DFT results

At the GGA-PBEsol level, In substituting for Sr in SrRuO3 (space group I4/mcm) (1 in 8) shows an electronic DOS in a window of about ±0.4 eV centered on the Fermi energy of 0.704 states/eV per atom, a total magnetic moment per cell of 0.000 Bohr magnetons and a max. atomic spin moment m_s of 0.000 Bohr magnetons.
According to revTPSS, neutral N_i in Ga2Mg4N (space group I41/amd) (28 atoms per supercell) has an electronic DOS in a window of about ±0.4 eV centered on the Fermi energy of 0.200 states/eV per atom.
According to r²SCAN, SrMoNiP2 (space group I-4m2) has an electronic DOS in a window of about ±0.4 eV centered on the Fermi energy of 0.469 states/eV per atom.
At the GGA-PBEsol level, Rh_Ir (next to 6 Ga and 7 Ir) in GaIr2 (space group P2/m) (1 out of 16) shows an electronic DOS in a window of about ±0.4 eV centered on the Fermi energy of 0.572 states/eV per atom.
At the DFT-LDA level, a neutral Si vacancy (site 6 of 6) in Ge5Si9C2 (space group Pmm2) (32-atom cell) shows an electronic DOS in a window of about ±0.4 eV centered on the Fermi energy of 0.176 states/eV per atom.
According to rev-vdW-DF2, Al substituting for Sn (site 2 of 3) in CaNb6Sn6 (space group P6/mmm) (1 in 18) has an electronic DOS in a window of about ±0.4 eV centered on the Fermi energy of 0.559 states/eV per atom.
At the r2SCAN+rVV10 level, Sc_In in In2La6CO (space group Fm-3m) (1 out of 8) shows an electronic DOS in a window of about ±0.4 eV centered on the Fermi energy of 0.653 states/eV per atom.
According to MS-PBEl, neutral V_Pt in BiPd8Pt2 (space group P-1) (33 atoms per supercell) has an electronic DOS in a window of about ±0.4 eV centered on the Fermi energy of 1.198 states/eV per atom.